First-principles data

| Crystal | System | Theory | Remark | Result |
|---|---|---|---|---|
| H2O adsorbed on Al/Rh-terminated RhAl(110) precovered with 8.9 O per nm² | 1.01 nm² cell | rev-vdW-DF2 | the surface itself rearranges; may include a further rebuilding of the surface | sum of net atomic Bader charges over the adsorbate 0.00 e; adsorption-induced work function change -0.61 eV; highest harmonic vibrational frequency of the adsorbate 3509 cm^-1 |
| I adatom on the Si-terminated (011) facet of RhSi in the MnP structure type, with lattice parameters b < a < c and 10.1 F atoms per nm² preadsorbed | in-plane cell area 1.58 nm² | rev-vdW-DF2 | the surface itself rearranges; an adsorbed state may be short-lived; the layer has a lower arrangement that the search missed; may include a further rebuilding of the surface | sum of net atomic Bader charges over the adsorbate 0.05 e; adsorption-induced work function change -0.20 eV; highest harmonic vibrational frequency of the adsorbate 133 cm^-1 |
| cyclo[CCHCHCHCHCH] adsorbed on Ru/Si-terminated CsCl-type RuSi(110) precovered with 12.3 Si per nm² | in-plane cell area 0.97 nm² | rev-vdW-DF2 | the surface itself rearranges | sum of net atomic Bader charges over the adsorbate -0.70 e; adsorption-induced work function change -0.50 eV; highest harmonic vibrational frequency of the adsorbate 3097 cm^-1 |
| H* on Mo(321) with 9.0 pre-adsorbed CO* per nm² | in-plane cell area 1.11 nm² | rev-vdW-DF2 | the layer has a lower arrangement that the search missed; the search may have missed a lower arrangement of the layer | sum of net atomic Bader charges over the adsorbate -0.41 e; adsorption-induced work function change -0.01 eV; highest harmonic vibrational frequency of the adsorbate 1217 cm^-1 |
| CH3C(O)CHC(CH2)O adsorbed on the (10-11) facet of Ni2Al3 with Al as the terminating layer | - | rev-vdW-DF2 | - | sum of net atomic Bader charges over the adsorbate -3.32 e; ΔWF on adsorption, 1.21 nm² per adsorbate -0.19 eV; highest harmonic vibrational frequency of the adsorbate 3077 cm^-1 |
| HI on the Al-terminated (110) surface of Al3Ta precovered with 6.5 I/nm² | in-plane cell area 1.4 nm² | rev-vdW-DF2 | the layer has a lower arrangement that the search missed | sum of net atomic Bader charges over the adsorbate -0.03 e; adsorption-induced work function change 0.11 eV; highest harmonic vibrational frequency of the adsorbate 1973 cm^-1 |
| SiBr adsorbed on Si-terminated Mo5Si3(110) | - | rev-vdW-DF2 | - | sum of net atomic Bader charges over the adsorbate -0.10 e; ΔWF on adsorption, 1.01 nm² per adsorbate -0.01 eV; highest harmonic vibrational frequency of the adsorbate 506 cm^-1 |
| HNEt2 adsorbed on Si(111), with one H on each top Si atom | coverage 0.87 per nm², intact | r2SCAN+rVV10 | - | adsorbate charge state from Bader charge analysis (net charge, electron gain negative) 0.00 e; vacuum energy level shift on adsorption 0.17 eV |